DFT results

MACE-MPA-0 (machine-learned potential) gives rhombohedral Pb₂CdHg₂Ni [R-3m, rhombohedral] a minimum optical phonon frequency ω_min at the Γ point (imaginary modes negative) of 32.73 cm⁻¹.

SevenNet-l3i5 (machine-learned potential) gives orthorhombic ordered Ga₀.₆Al₀.₄P₀.₆As₀.₄ [Imm2, orthorhombic] a minimum optical phonon frequency ω_min at the Γ point (imaginary modes negative) of 63.29 cm⁻¹.

SevenNet-0 (machine-learned potential) gives monoclinic PdPtGeSi [P2₁/m, monoclinic] a minimum optical phonon frequency ω_min at the Γ point (imaginary modes negative) of 42.00 cm⁻¹.

GGA-PBEsol gives rhombohedral BeGeAs₂ [R3m, rhombohedral] a minimum optical phonon frequency ω_min at the Γ point (imaginary modes negative) of 70.01 cm⁻¹.

PET-OMat-S (machine-learned potential) gives MgHgZnTe3 [P3m1] a minimum optical phonon frequency ω_min at the Γ point (imaginary modes negative) of 25.45 cm⁻¹.

PET-OMat-S (machine-learned potential) predicts that rhombohedral ordered LiAgCl₁.₅Br₀.₅ [R3m, rhombohedral] has a minimum optical phonon frequency ω_min at the Γ point (imaginary modes negative) of -45.18 cm⁻¹.

GGA-PBEsol gives monoclinic Al₂Ga₂P₃Cl₃ [C2, monoclinic] a minimum optical phonon frequency ω_min at the Γ point (imaginary modes negative) of 79.33 cm⁻¹.

GGA-PBEsol predicts that orthorhombic NbTa₂Si₆ [C222, orthorhombic] has a minimum optical phonon frequency ω_min at the Γ point (imaginary modes negative) of 113.0 cm⁻¹.

PET-OMat-S (machine-learned potential) predicts that rhombohedral Cu₅Ni₂ [R-3m, rhombohedral] has a minimum optical phonon frequency ω_min at the Γ point (imaginary modes negative) of 52.87 cm⁻¹.

GGA-PBEsol gives orthorhombic ordered ThSi₀.₅Ge₀.₅ [Pmc2₁, orthorhombic] a minimum optical phonon frequency ω_min at the Γ point (imaginary modes negative) of 69.66 cm⁻¹.

EAM (force field) predicts that monoclinic MoW₆ [C2/m, monoclinic] has a minimum optical phonon frequency ω_min at the Γ point (imaginary modes negative) of 94.34 cm⁻¹.

GGA-PBEsol gives monoclinic SnGeSb₂Te₅ [Cm, monoclinic] a minimum optical phonon frequency ω_min at the Γ point (imaginary modes negative) of -33.59 cm⁻¹.

PET-OMat-S (machine-learned potential) predicts that monoclinic Sn₂Ga₂Ni₃ [C2/m, monoclinic] has a minimum optical phonon frequency ω_min at the Γ point (imaginary modes negative) of 67.15 cm⁻¹.

PET-MAD-S 1.6 (machine-learned potential) gives orthorhombic Zr₃CN₂ [Immm, orthorhombic] a minimum optical phonon frequency ω_min at the Γ point (imaginary modes negative) of 165.7 cm⁻¹.

GGA-PBEsol gives orthorhombic ordered InP₀.₆Sb₀.₄ [Imm2, orthorhombic] a minimum optical phonon frequency ω_min at the Γ point (imaginary modes negative) of 32.74 cm⁻¹.

PET-OMat-S (machine-learned potential) gives orthorhombic ordered ZnSe₀.₂Te₀.₈ [Imm2, orthorhombic] a minimum optical phonon frequency ω_min at the Γ point (imaginary modes negative) of 39.54 cm⁻¹.